Simulation summary

unsupported (101) nanosheet comprising 8 cationic layers of orthorhombic Pca21-HfO<sub>2</sub>, polar axis c, with 1 × (O²⁻ added on the positive face and O²⁻ taken off on the negative face) per 36 Å² cell by r²SCAN+rVV10 (remark: not checked against measurements) => interlayer separation Δz between cation planes 1 and 2 (plane 1 at the positive polar surface) 1.653 Å, interlayer separation Δz between cation planes 2 and 3 (plane 1 at the positive polar surface) 1.821 Å, interlayer separation Δz between cation planes 3 and 4 (plane 1 at the positive polar surface) 1.761 Å, interlayer separation Δz between cation planes 4 and 5 (plane 1 at the positive polar surface) 1.805 Å, interlayer separation Δz between cation planes 5 and 6 (plane 1 at the positive polar surface) 1.788 Å, interlayer separation Δz between cation planes 6 and 7 (plane 1 at the positive polar surface) 1.840 Å
freestanding Hf<sub>0.5</sub>Zr<sub>0.5</sub>O<sub>2</sub> membrane with (-101) faces and 8 cation layers, derived from the monoclinic P21/c polymorph, Hf and Zr ordered in alternating planes, 1 × (O → NH) per face per 35 Å² surface cell by r²SCAN+rVV10 (remark: not checked against measurements) => interlayer spacing between cation layers 1 and 2 (numbered from the surface, averaged over both faces) 1.812 Å, interlayer spacing between cation layers 2 and 3 (numbered from the surface, averaged over both faces) 1.966 Å, interlayer spacing between cation layers 3 and 4 (numbered from the surface, averaged over both faces) 1.991 Å, interlayer spacing between cation layers 4 and 5 (numbered from the surface, averaged over both faces) 1.950 Å
freestanding ZrO<sub>2</sub> membrane with (-111) faces and 5 cation layers, derived from the monoclinic P21/c polymorph, NH<sub>3</sub> coverage of 3 per 44 Å² on each side by r²SCAN+rVV10 (remark: not checked against measurements) => interlayer spacing between cation layers 1 and 2 (numbered from the surface, averaged over both faces) 3.169 Å, interlayer spacing between cation layers 2 and 3 (numbered from the surface, averaged over both faces) 3.173 Å